Simulation summary

* Si dangling bond with three N back-bonds and added NH2 near the Si3N4 interface on the polar faces of GaN, interface 2 between GaN (N face, (000-1)) and amorphous Si3N4, 5.1 Å into the Si3N4: DFT-r2SCAN (remark: one site in one model; shallow levels aren't counted; a lower structure may be missing) stable charge across the gap of GaN 0.00 e